DFT results

formula	space group	case	theory	result
BiOI	Pnma	-	r²SCAN	ε∞ 7.04
orthorhombic ordered NaAlSe₀.₅S₁.₅	Fmm2, #42	-	r²SCAN	static relative permittivity 12
Au2Al6Si	P-62m	wavelength: 633, thickness: 10	PBEsol	C* value in CIELAB colour space 3; integrated solar absorptance A_sol of an optically flat surface 20 %; visible light transmission (VLT) at 10 nm film thickness 11 %; hyperbolic bandwidth 0.00 eV; reflectivity difference ΔR between polarisations at λ = 633 nm 1 points; mean absorption cross section per unit volume of a small sphere in water at wavelengths from 400 to 700 nm 6.7 μm² per μm³
tetragonal NaCdAs	P4/nmm, #129	-	r²SCAN+rVV10	conduction-band effective mass 0.06 m_0